Calculations on a freestanding (0001)-oriented film of wurtzite ZnO (P63mc, 6 cation layers thick) (2×2 lateral supercell (A = 36 Å²), Cl⁻ anions added on the positive polar face and H⁺ cations on the negative one, 2 per face) with r²SCAN+rVV10 (remark: not checked against measurements) yield a surface stress along the cell's 6.46 Å edge (positive if tensile) of 0.09 N/m, a surface stress perpendicular to the cell's 6.46 Å edge (positive if tensile) of 0.97 N/m and a magnitude of the shear surface stress along the cell's 6.46 Å edge of 0.07 N/m.